Calculated properties

Task: estimate the RPBE on r2SCAN geometries result for the recoil ejection of AlF from the surface of initially bare Al(111), then modified (added F: 7.3 per nm²) (kick along the outward normal to the group AlF as a whole with ligands that it shared with its neighbours, which has 7 Al-Al and 1 F-Al bonds to the surface and whose Al lies 4.69 Å below the highest atom, 0.83 nm² cell at 0 K) (remark: the same calculation in r2SCAN missed its lab check on differences between elements' cohesive energies).
Answer: neutral AlF removal energy at frozen geometry 3.09 eV